DFT results

rMS-RPBEl run on Bi2ScSe2S2Cl (space group Cm) (remark: doubtful: it includes the strain energy of another functional's geometry) finished: ΔE_mix vs. C2/m ScBi2S4Cl and C2/m ScBi2Se4Cl = 3.542 meV atom⁻¹